Crystal  Space group  Case  Theory  Remark  Result
HfO2:Al (6.25 cat%) in the monoclinic P21/c phase with compensating V_O on 1.56% of sites  -  fully relaxed, single Hf30Al2O63 SQS  GGA-PBEsol  not checked against measurements  mean optical dielectric constant 4.84
Ti5Si3  #193  zinc diffusion via vacancies, substituting for Ti, as a complex with a vacant Ti site  PBEsol on r2SCAN geometries  not checked against measurements; activation energies built on it missed their lab check  E_m along [001] 2.57 eV; upper bound on the 3D migration barrier 2.81 eV
amorphous Ta2O5 surface model with OH at 4.7 nm⁻² and a bound Mo(CO)5 species produced from Mo(CO)6 with loss of CO  -  H2 adsorbed, surface cell area 1.27 nm²  r2SCAN+rVV10  one patch of a glass that a learned potential made; the slab has a lower form  adsorption-induced dipole moment per cell, positive if its positive end points away from the surface 0.08 e Å; ΔZPE for adsorption 0.06 eV; ΔS_ads (harmonic, 250 °C, 1 bar) -70 J/(mol K)
O2 as a molecular interstitial in an amorphous oxide with cation composition In:Ga = 2:1  -  at a void-edge site hosting molecular O2 (S = 1) at q = 0, neither O coordinated to a metal, E_F = E_C, O2 gas reference  DD-PBE0  a learned potential made the glass; not checked against measurements, and a related check on crystals missed; without dispersion; one site in one model; includes a lasting rearrangement of the glass  ΔE_f (charge -2) 0.21 eV